Computed values

When CsLuGeSe₃ in P2₁/m is calculated with r2SCAN+SOC, the valence-band spin splitting is 0.00 meV, the k-linear spin-splitting coefficient of the valence band is 0.00 eV Å, the spin splitting ΔCB is 0.00 meV and the conduction band spin splitting parameter αc is 0.00 eV Å.
When Rb₂OsBr₄F₂ in C2/m is calculated with r2SCAN+rVV10, the average osmium spin moment with its induced spin polarisation included is 2 μ_B.